pristine Ru(0001), reaction [C2H5S]* + Ru(EtCp)2 → EtCp* + [C2H5S]Ru(EtCp) (Ru(EtCp)2 = bis(ethylcyclopentadienyl)ruthenium) at a full inhibitor layer of diethyl disulfide (bound by Et2S2 → 2 C2H5S*; 2.5 per nm²), simulation cell cross-section 1.57 nm² by optB88-vdW//r2SCAN+rVV10 (remark: not checked against measurements; from a constrained structure, not a true saddle) -> energy of the transition state with respect to the separated reactants 3.28 eV, activation barrier from the adsorbed state 4.01 eV
β-Si3N4(0001) with 6.0 OH/nm² and 6.0 NH/nm², reaction O-H* + MoCl5 → O-MoCl4* + HCl at a full inhibitor layer of (dimethylamino)trimethylsilane (bound by SiMe3(NMe2) + H* → SiC3H9* + C2H7N; 2.0 per nm²), simulation cell cross-section 1.50 nm² by HSE06-D3(BJ)//r2SCAN+rVV10 (remark: not checked against measurements; from a constrained structure, not a true saddle; the slab has a lower form) -> energy of the transition state with respect to the separated reactants 1.37 eV, activation barrier from the adsorbed state 1.95 eV, transition-state energy difference between the inhibited and uninhibited surfaces (inhibited − uninhibited, each at its best site) 1.35 eV
a-SiO2 slab with 4.1 surface OH per nm², reaction O-H* + MoO2Cl2 → O-MoO2Cl* + HCl at a full inhibitor layer of butyltrihydroxysilane (bound by Si(nBu)(OH)3 + H* → SiC4H11O2* + H2O; 2.8 per nm²), less one molecule per cell,, simulation cell cross-section 1.45 nm² by HSE06-D3(BJ)//r2SCAN+rVV10 (remark: not checked against measurements; one patch of a glass that a learned potential made; the slab has a lower form) -> energy of the transition state with respect to the separated reactants -0.58 eV, activation barrier from the adsorbed state 0.45 eV, ΔE_rxn (separated reactants → adsorbed products) -1.04 eV, ΔE_rxn (separated reactants → separated products) -0.63 eV
pristine W(110), reaction Mo(NMe2)4 → Mo(NMe2)3* + NMe2* (Mo(NMe2)4 = tetrakis(dimethylamido)molybdenum) at a full inhibitor layer of acetylacetone (enol) (bound by Hacac → C5H7O2* + ½ H2; 2.7 per nm²), less one molecule per cell,, simulation cell cross-section 1.48 nm² by r2SCAN+rVV10 (remark: not checked against measurements; from a constrained structure, not a true saddle; the top may be a constrained point on the way into the layer) -> energy of the transition state with respect to the separated reactants 0.07 eV, transition-state energy difference between the inhibited and uninhibited surfaces (inhibited − uninhibited, each at its best site) 4.88 eV